Bi2AuF12 (space group P-1) / r2SCAN+rVV10 / mean Bader basin volume (Bi) 12.0 Å³ / mean Bader basin volume (Au) 17.7 Å³ / mean Bader basin volume (F) 14.6 Å³
SnP7 (space group P21/c) / r2SCAN meta-GGA / field gradient Vzz (Sn) -15.2 ×10²¹ V/m² / field gradient's asymmetry (Sn) 0.14
La3IrIn3Sn2 (space group P-62m) / r2SCAN meta-GGA / reflectance (450 nm) 52 % / reflectance (550 nm) 50 % / reflectance (633 nm) 49 % / reflectance (650 nm) 50 %
SrCaPd2Al4 (space group Amm2) / r2SCAN meta-GGA / mean Bader basin volume (Sr) 19.5 Å³ / mean Bader basin volume (Ca) 15.3 Å³ / mean Bader basin volume (Pd) 34.0 Å³ / mean Bader basin volume (Al) 17.0 Å³
orthorhombic LaGaO3 (space group Pnma) / r2SCAN meta-GGA / elastic constant (C44) 104 GPa / elastic constant (C55) 74.4 GPa / elastic constant (C66) 96.7 GPa
Zr3Ti2Sb3 (space group P63/mcm) / r2SCAN meta-GGA (remark: With all its spins parallel, the crystal lies 1.4 meV per spin above this order in r2SCAN, which is far less than in the model. So its spins don't follow the model, and none of these values can be relied on) / mean spins with what they induce (Ti) 0.79 μB
Y6Pt5Ag (space group Immm) / r2SCAN meta-GGA / mean Bader basin volume (Y) 14.7 Å³ / mean Bader basin volume (Pt) 28.9 Å³ / mean Bader basin volume (Ag) 24.5 Å³
RbTlCl2F2 (space group Cmcm) / HSE06 hybrid DFT / theoretical band gap 3.50 eV
ZrCrSi (space group I4/mmm) / r2SCAN meta-GGA / states at the Fermi level 0.44 per eV per atom
Na2BaHfF8 (space group P2/m) / HSE06 hybrid DFT / theoretical least direct gap 7.20 eV / theoretical band gap with spin-orbit coupling 7.20 eV / theoretical least direct gap with spin-orbit coupling 7.20 eV
K2Al2O(OH)6 (space group Aea2) / r2SCAN meta-GGA / electron effective mass 0.49 electron masses
HfZrC2 (space group P4/mmm) / r2SCAN meta-GGA / mean Bader charge (Hf) 2.06 e / mean Bader charge (Zr) 2.01 e / mean Bader charge (C) -2.03 e
Rb3Cu2CoF9 (space group Cm) / r2SCAN+U / magnetisation 0.056 T
SrIrAs (space group P213) / r2SCAN meta-GGA / shear modulus 25.3 GPa / Young's modulus 69.5 GPa / Poisson ratio 0.37 / density 8.42 g/cm³ / hydrostatic bulk modulus 92.2 GPa / universal anisotropy index 0.84
Ta3VGe2C2 (space group P3m1) / r2SCAN meta-GGA / bulk modulus 214 GPa
CrH2 (space group I4/mmm) / r2SCAN meta-GGA / permittivity at 633 nm (ε1) 3.3 / permittivity at 633 nm (ε2) 16
Ba2BSe4 (space group P21/m) / r2SCAN+rVV10 / formation energy -1.42 eV per atom
Ti4InPN2 (space group P-6m2) / r2SCAN meta-GGA / theoretical band gap 0.00 eV
Cu6TaVTe8 (space group P-4m2) / HSE06 hybrid DFT / theoretical band gap with spin-orbit coupling 1.27 eV
Cr3SnN (space group P-4m2) / r2SCAN meta-GGA / states at the Fermi level 0.55 per eV per atom
TmCrTeO6 (space group P-31c) / r2SCAN+U / net moment without 4f moments 0.00 μB per formula unit
Ca3Ir7B2 (space group R-3m) / r2SCAN meta-GGA / resistivity times mean free path along worst axis 25.7 ×10⁻¹⁶ Ω m²
Cs2KF3 (space group Immm) / r2SCAN meta-GGA / electron effective mass 0.46 electron masses
Pd4Cu5As (space group C2/m) / r2SCAN meta-GGA / electrons per atom (filled shells, Pd 4d) 9.4 / band centre from the Fermi level (filled shells, Pd 4d) -3.23 eV / electrons per atom (filled shells, Cu 3d) 9.8 / band centre from the Fermi level (filled shells, Cu 3d) -2.56 eV / electrons per atom (filled shells, As 4s) 1.7 / band centre from the Fermi level (filled shells, As 4s) -12.01 eV